r²SCAN predicts that Cs3FeAuO4 in C2/c has a formation energy of -1.28 eV atom⁻¹. PBE predicts that Pd3Sn7Sb2 in P3m1 has a formation energy of -0.26 eV atom⁻¹. r2SCAN+U+rVV10 gives FePb3As8O24 in C2/m a formation energy of -1.47 eV atom⁻¹. r²SCAN predicts that Nb4Ba3O13 in I4/mmm (spin-unpolarized) has a formation energy of -3.05 eV atom⁻¹.